Simulation summary

According to r2SCAN+rVV10, PrOBr (P4/nmm) (at 300 K) has a median mean free path (MFP) of heat-conducting phonons of 16 nm, a median heat-carrier speed of 2.4 km/s and a median heat-carrier lifetime of 7.4 ps. At the r2SCAN meta-GGA level, Ag2ScAlO4 (P-3m1) (at 600 K) shows a median mean free path (MFP) of heat-conducting phonons of 12 nm, a median heat-carrier speed of 4.4 km/s and a median heat-carrier lifetime of 2.9 ps. According to r2SCAN+rVV10, HgCd4S5 (R3m) (at 300 K) has a median mean free path (MFP) of heat-conducting phonons of 11 nm, a median heat-carrier speed of 1.4 km/s and a median heat-carrier lifetime of 8.5 ps. According to r2SCAN meta-GGA, Gd2SCl4 (C2/c) (at 300 K) has a median mean free path (MFP) of heat-conducting phonons of 15 nm, a median heat-carrier speed of 2.2 km/s and a median heat-carrier lifetime of 5.5 ps.